Calculated properties

[DFT-r2SCAN] Na₈TiAs₄ (Fd3̄m): bulk modulus B0 = 28 GPa
[DFT-r2SCAN] Sc3Ni6Si2 (Im-3m): bulk modulus B0 = 149 GPa
[DFT-PBEsol] CsRbPdGe₂ (P1̄): bulk modulus B0 = 17 GPa
[r²SCAN+rVV10] 2H-AuAlO2 (P63/mmc): bulk modulus B0 = 201 GPa
[DFT-r2SCAN] Be3Al2P4 (I-42m): bulk modulus B0 = 93 GPa
[r²SCAN+rVV10] RuPdAs6 (Pn-3): bulk modulus B0 = 125 GPa
[DFT-r2SCAN] SrAcS₂ (R3̄m): bulk modulus B0 = 64 GPa
[DFT-PBEsol] Pd8InB (P3m1): bulk modulus B0 = 187 GPa